First-principles data

ωB97M-V/SMD//B3LYP-D4 with 12 explicit outer waters predicts that the reaction [In(C₂H₆O₇P₂)(H₂O)₄]⁺(aq) ⇌ [In(C₂H₆O₇P₂)(OH)(H₂O)₃](aq) + H⁺(aq) (ligand, in any protonation state: 1-hydroxyethane-1,1-diphosphonate) (remark: this method missed its lab check; the method's mean absolute error on like measurements is 1.6 log units) has a pKa at 25 °C of 7.0 and a standard Gibbs energy of reaction at 25 °C of 39.7 kJ/mol. LC-ωPBE-D3(BJ)/SMD//B3LYP-D4 with no outer waters and a literature proton hydration energy gives the aqueous equilibrium CH3N4⁺ ⇌ CH2N4 + H⁺ (ligand, in any protonation state: tetrazolate) (remark: the same calculation in ωB97M-V/SMD missed its lab check; the method's mean absolute error on like measurements is 3.8 log units) a pKa at 25 °C of -4.4. PBE0-D3(BJ)/SMD//B3LYP-D4 with no outer waters and a literature proton hydration energy predicts that the reaction [Ru(NH₃)₃(H₂O)₃]³⁺ ⇌ [Ru(NH₃)₃(OH)(H₂O)₂]²⁺ + H⁺ in aqueous solution (remark: the same calculation in ωB97M-V/SMD missed its lab check; the method's mean absolute error on like measurements is 4.1 log units) has a pKa at 25 °C of -1.7. ωB97M-V/SMD//B3LYP-D4 with 12 explicit outer waters gives the ionization of neutral FeCl₃(H₂O)₃ in water yielding the FeCl₃(OH)⁻ anion, H⁺ and 2 H₂O (remark: this method missed its lab check; the method's mean absolute error on like measurements is 1.6 log units) a pKa at 25 °C of 7.6 and a standard Gibbs energy of reaction at 25 °C of 43.4 kJ/mol. ωB97M-V/SMD//B3LYP-D4 with 12 explicit outer waters gives the aqueous acid–base equilibrium [GaCl₃(H₂O)] ⇌ H⁺ + [GaCl₃(OH)]⁻ (remark: this method missed its lab check; the method's mean absolute error on like measurements is 1.6 log units) a pKa at 25 °C of 1.7 and a standard Gibbs energy of reaction at 25 °C of 9.7 kJ/mol. ωB97M-V/SMD//B3LYP-D4 with no outer waters and a literature proton hydration energy gives the proton dissociation step [Ni(C₆H₅N₃)(H₂O)₅]^2+ <=> [Ni(C₆H₄N₃)(H₂O)₅]^+ + H^+ in water (ligand, in any protonation state: benzotriazole) (remark: this method missed its lab check; the method's mean absolute error on like measurements is 4.1 log units) a pKa at 25 °C of 5.0 and a standard Gibbs energy of reaction at 25 °C of 28.8 kJ/mol. r2SCAN-D4/SMD//B3LYP-D4 with 12 explicit outer waters predicts that the aqueous-phase reaction HNCS = NCS⁻ + H⁺ (ligand, in any protonation state: thiocyanate) (remark: the method's mean absolute error on like measurements is 2.0 log units; a structure keeps a stray imaginary mode) has a pKa at 25 °C of -2.5. PBE0-D3(BJ)/SMD//B3LYP-D4 with no outer waters and a literature proton hydration energy predicts that the aqueous acid–base equilibrium [Ru(OH)₃(H₂O)₃] ⇌ H⁺ + [Ru(OH)₄(H₂O)₂]⁻ (remark: the same calculation in ωB97M-V/SMD missed its lab check; the method's mean absolute error on like measurements is 4.1 log units) has a pKa at 25 °C of 13.3. LC-ωPBE-D3(BJ)/SMD//B3LYP-D4 with no outer waters and a literature proton hydration energy gives the reaction [Sb(OH)₄(H₂O)₂]⁺(aq) ⇌ [Sb(OH)₅(H₂O)](aq) + H⁺(aq) (remark: the same calculation in ωB97M-V/SMD missed its lab check; the method's mean absolute error on like measurements is 4.1 log units) a pKa at 25 °C of -4.0. r2SCAN-D4/SMD//B3LYP-D4 with no outer waters and a literature proton hydration energy predicts that the acid dissociation C₆H₆N₃⁺ ⇌ C₆H₅N₃ + H⁺ in water (ligand, in any protonation state: benzotriazole) (remark: the same calculation in ωB97M-V/SMD missed its lab check; the method's mean absolute error on like measurements is 3.4 log units) has a pKa at 25 °C of -1.7. LC-ωPBE-D3(BJ)/SMD//B3LYP-D4 with no outer waters and a literature proton hydration energy gives the aqueous equilibrium [Pd(C6H5N3)(H2O)3]²⁺ ⇌ [Pd(C6H4N3)(H2O)3]⁺ + H⁺ (ligand, in any protonation state: benzotriazole) (remark: the same calculation in ωB97M-V/SMD missed its lab check; the method's mean absolute error on like measurements is 4.1 log units) a pKa at 25 °C of 2.5. ωB97M-V/SMD//B3LYP-D4 with 12 explicit outer waters gives the aqueous equilibrium [Cr(H2PO4)(H2O)5]²⁺ ⇌ [Cr(HPO4)(H2O)5]⁺ + H⁺ (ligand, in any protonation state: phosphate) (remark: this method missed its lab check; the method's mean absolute error on like measurements is 1.6 log units) a pKa at 25 °C of -1.1 and a standard Gibbs energy of reaction at 25 °C of -6.5 kJ/mol. PBE0-D3(BJ)/SMD//B3LYP-D4 with no outer waters and a literature proton hydration energy predicts that the aqueous equilibrium [NiCl(H2O)5]⁺ ⇌ [NiCl(OH)(H2O)4] + H⁺ (remark: the same calculation in ωB97M-V/SMD missed its lab check; the method's mean absolute error on like measurements is 4.1 log units) has a pKa at 25 °C of 13.9. r2SCAN-D4/SMD//B3LYP-D4 with no outer waters and a literature proton hydration energy gives the aqueous acid–base equilibrium [Au(OH)(H₂O)] ⇌ H⁺ + [Au(OH)₂]⁻ (remark: the same calculation in ωB97M-V/SMD missed its lab check; the method's mean absolute error on like measurements is 4.0 log units) a pKa at 25 °C of 6.3. ωB97M-V/SMD//B3LYP-D4 with 12 explicit outer waters plus a DLPNO-CCSD(T) correction found without them predicts that the aqueous equilibrium [InCl3(H2O)3] ⇌ [InCl3(OH)(H2O)2]⁻ + H⁺ (remark: the same calculation in ωB97M-V/SMD missed its lab check; the method's mean absolute error on like measurements is 1.9 log units) has a pKa at 25 °C of 4.9. PBE0-D3(BJ)/SMD//B3LYP-D4 with no outer waters and a literature proton hydration energy gives the proton dissociation step [InF(H₂O)₅]^2+ <=> [InF(OH)(H₂O)₄]^+ + H^+ in water (remark: the same calculation in ωB97M-V/SMD missed its lab check; the method's mean absolute error on like measurements is 4.1 log units) a pKa at 25 °C of 3.0.